DFT results

Q: What does r2SCAN+rVV10 give for C2H20CuLi2N6O22P6 [No. 2]?
A: The bulk-to-shear modulus ratio is 2.95, the speed of sound (longitudinal) is 4.78 km s⁻¹, the shear wave velocity is 2.31 km s⁻¹, the mean sound velocity vm is 2.59 km s⁻¹, the θ_Debye is 362 K and the amorphous limit of the lattice thermal conductivity is 1.1 W/m·K.